Calculated properties

Calculations on W4FeNiB4 (space group C2/m) ((100) in-plane biaxial strain of -1.5%) with MACE-MPA-0 (machine-learned potential) yield an average volume per atom of 10 A^3/atom.

Calculations on Zn3S2Se (space group P2/m) with PBEsol yield an E_form of -0.5 eV atom⁻¹.

Calculations on In2AlAsBi2 (space group P3m1) (P = 2 GPa) with PBEsol yield a near-Fermi-level density of states (DOS, window half-width ≈ 0.2 eV) of 0.074 states/eV per atom.

Calculations on a 2D sheet of CdCl2 with PW91 yield an E_vac − E_VBM of 8.1 eV.